DFT results

At the r2SCAN+rVV10 level, CuCd2AlTe4 (No. 82) shows a formation energy from the elements of -0.45 eV per atom.